Calculated properties

Formula & System & Functional & Remark & O 1s binding energy shift in the initial-state approximation, relative to the O mean in the pristine film [eV] & Initial-state O 1s core-level shift (CLS) from the same atom's binding energy in the pristine structure [eV] \\
\hline
amorphous InGaZnO4 & O atom (bonded to 2 Ga and 1 Zn; 2.80 Å from the defect) at an O vacancy holding two H (charge 0; as two H on metals; the missing O was bonded to 1 Ga and 3 Zn; nearest metals Zn at 1.7 Å, Zn at 1.9 Å, Zn at 2.5 Å, Ga at 3.1 Å and In at 3.4 Å) & DFT-r2SCAN & not checked against measurements; a learned potential made the glass; with the core hole its sign may differ & 0.16 & 0.06 \\